Calculated properties

- TaWS₄ (#160), 2/2 superlattice: r²SCAN+D3(BJ) ΔHf -1.1 eV atom⁻¹
- TiNi₄ (#166): r2SCAN meta-GGA average volume per atom 12 Å3/atom
- BaGaSb (P3m1): GGA-PBEsol average volume per atom 31 Å3/atom
- Ti₄SnSb (#164), 2/2 superlattice: AM05 mean density of states in a window of roughly ±0.4 eV centred on EF 1.088 states/eV per atom